Simulation summary

formula, case, method, remark, result
amorphous oxide with a metal composition of In:Ga:Zn = 1:1:2, "O atom (bonded to 3 In; 3.20 Å from the defect) at an O vacancy (charge +2; the missing O was bonded to 2 In and 1 Ga; nearest metals In at 2.3 Å, In at 2.3 Å, Ga at 3.2 Å, Ga at 3.3 Å and Ga at 3.3 Å)", HSE06 on r²SCAN geometries, such values missed their lab check; a learned potential made the glass; includes a lasting rearrangement of the glass, ¹⁷O quadrupolar coupling constant C_Q 4.72 MHz
amorphous gallium zinc oxide with an atomic Ga:Zn ratio of 1:1, "O atom (of a hydroxyl; neighbours Zn at 1.99 Å (which has 4 O), Zn at 2.01 Å (4 O), Zn at 2.18 Å (3 O); H at 0.992 Å; 0.99 Å from the defect) at interstitial H (charge -1; as a hydroxyl; nearest metals Zn at 2.3 Å, Zn at 2.5 Å, Zn at 2.6 Å, Zn at 2.6 Å and Ga at 2.8 Å)", LAK on r²SCAN geometries, "such values missed their lab check; a learned potential made the glass; metals trap two of the electrons; the sign means little, as η is near 1", ¹⁷O quadrupolar coupling constant C_Q -4.47 MHz; η (EFG) 0.95